Calculated properties

[r2SCAN] RuS, neutral v_{Ru} in a sheet, 36-site supercell, μ_Ru at the Ru-rich limit: defect formation energy = 0.8 eV